Simulation summary

We ran WC on the (0001) surface of MgAg4Al2 (space group R-3m) (20.8 Å film) (remark: doubtful: it includes the strain energy of another functional's geometry) and found that its surface energy γ is 0.79 J m⁻².

When the (010) surface plane of ZnBi₂F₈ (space group C2/m, #12) (7.3 Å thin film) is calculated with HSE06, the calculated direct gap Eg,dir is 5.934 eV.

We ran HSE06 on the neutral point defect Va_Zn (site 4 of 4) in SrCa₃Zn₈ (space group P3m1, #156) (36-atom supercell, referenced to the pure elements) (remark: doubtful: it includes the strain energy of another functional's geometry) and found that its defect formation enthalpy ΔHf is 0.96 eV.

We ran PBEsol on a neutral In interstitial in Hf6PtIn2 (space group P-62m) (27-atom cell, from the pure elements) and found that its defect formation enthalpy ΔHf is 3.51 eV.

When Ti3Mo2Al2C3 (space group R3m) is calculated with GAM, the DOS near EF (about ±0.4 eV) is 0.457 states/eV per atom.

When the (100) surface plane of Co₃Si (space group Pmmn, #59) (7.9 Å thin film) is calculated with HSEsol, the DOS near EF (about ±0.2 eV) is 0.189 states/eV per atom, the electron spin polarization in an energy window around EF is 38.21 % and the maximum local spin moment is 1.917 μ_B.

When the point defect O_N in CuCNS (space group P6₃mc, #186) (1 out of 8) is calculated with r2SCAN, the substitutional energy is 0.55 eV.

We ran optB88-vdW on Pb substituting for Sn (next to 10 Nb and 2 Ta) in Ta2Nb10Sn3As (space group Pmmm) (1 in 6) and found that its DOS near EF (about ±0.4 eV) is 1.012 states/eV per atom.

We ran PBEsol on the neutral point defect Nᵢ in ZnGa₂SnN₄ (space group Pmm2, #25) (32-atom supercell, referenced to the pure elements) and found that its defect formation enthalpy ΔHf is 3.48 eV.

We ran r2SCAN on the neutral point defect Ag_Na (site 2 of 2) in Na₂AgSbBr₆ (space group R3, #146) (40-atom supercell, referenced to the pure elements) and found that its defect formation enthalpy ΔHf is 2.74 eV.

We ran PBEsol on the (001) surface plane of NbVMo₃ (space group Cmcm, #63) (4.4 Å thin film) and found that its surface energy γ is 2.92 J m⁻².

When the neutral point defect Liᵢ in Cs₂Rb₂OBr₂ (space group I4/mmm, #139) (35-atom supercell, referenced to the pure elements) is calculated with r2SCAN, the defect formation enthalpy ΔHf is 0.78 eV.

When a neutral S-on-Se antisite (site 2 of 5) in a sheet of Hf2TaSSe5 (27-atom cell, from the pure elements) is calculated with SevenNet-0 (machine-learned potential), the defect formation enthalpy ΔHf is -0.35 eV.

We ran PBEsol on Fe₆Co₂PdPtNi₂ (space group Cm, #8) and found that its net magnetization is 1.71 Bohr magnetons per atom.

We ran PBEsol on the point defect N_O in a sheet of CrOCl (chromium(III) oxychloride) (12.5% N substitution) (remark: doubtful) and found that its work function φ is 5.84 eV.

When a (0001) surface slab of Ru₄Co (film thickness ~11 Å, {111}-oriented with respect to the parent cubic axes) is calculated with LDA, the work function φ is 5.23 eV.

We ran PET-OMat-S+D3(BJ) (machine-learned potential) on the neutral point defect Hᵢ in H₂HgNCl (space group Pmma, #51) (40-atom supercell, referenced to the pure elements) and found that its defect formation enthalpy ΔHf is -0.26 eV.

When CaCuBi (space group P6̄2m, #189) is calculated with r2SCAN, the DOS near EF (about ±0.2 eV) is 0.022 states/eV per atom.

When the point defect Nb_Ga in hexagonal YGaO₃ (space group P6₃cm, #185) (1 out of 6) is calculated with r2SCANh, the calculated maximum gap around the Fermi energy is 2.112 eV and the calculated ε(lowest unoccupied) − ε(highest occupied) is 2.097 eV.

We ran PET-OMAD-S (machine-learned potential) on the neutral point defect Sn_Ag (12-fold site) in Ag₅InSn (space group P4/mmm, #123) (28-atom supercell, referenced to the pure elements) and found that its defect formation enthalpy ΔHf is 0.45 eV.

When the (010) surface plane of Al₅P₂As₂Sb (space group Cm, #8) (6.0 Å thin film) is calculated with HSE12s, the EA is 4.99 eV.

When Al₃BP₃As (space group Pmm2, #25) is calculated with HISS, the calculated maximum gap around the Fermi energy is 1.656 eV and the calculated ε(lowest unoccupied) − ε(highest occupied) is 1.656 eV.

We ran r2SCAN+rVV10 on the neutral point defect Ca_Cu in SrCaCu₂P₂ (space group P3̄m1, #164) (24-atom supercell, referenced to the pure elements) and found that its defect formation enthalpy ΔHf is 1.72 eV.

We ran HSE06 on Hf2ZrC2N (space group P3m1) (remark: doubtful: it includes the strain energy of another functional's geometry) and found that its ΔEf is -1.37 eV per atom.

When the neutral point defect Se_S (site 3 of 3) in Mg₂Pb₂S₃Se (space group Pm, #6) (calculated in a cell of 32 atoms) is calculated with PBEsol, the calculated maximum gap around the Fermi energy is 0.621 eV and the calculated ε(lowest unoccupied) − ε(highest occupied) is 0.621 eV.

When the (101) surface plane of Sc₂Rh₄Pt₂B (space group I4/mmm, #139) (4.6 Å thin film) is calculated with PBEsol, the surface energy γ is 2.23 J m⁻².

When Cd₂SePo (space group I4̄2d, #122) is calculated with r2SCAN, the V/N is 33.3 A^3/atom.

When Y₅Ga₂Ge₂ (space group Cm, #8) is calculated with HSE06, the calculated band gap is 0.00 eV.

We ran r2SCAN on Na₃HCl₂ (space group P3̄m1, #164) and found that its V/N is 19.7 A^3/atom.

We ran HSE06 on the neutral point defect Va_Sr in SrTa₃O₆ (space group R3m, #160) (50-atom supercell, referenced to the pure elements) (remark: doubtful: it includes the strain energy of another functional's geometry) and found that its defect formation enthalpy ΔHf is -3.62 eV.

We ran HSE12+SOC on the (010) surface of LiTlZnSe2 (space group C2/m) (4.1 Å film) and found that its IP is 5.67 eV.

When the point defect Ti_Sc in YScCu₂Ga₂ (space group P3̄m1, #164) (1 out of 6) is calculated with r2SCAN+SOC (remark: doubtful: it includes the strain energy of another functional's geometry), the substitutional energy is 0.63 eV.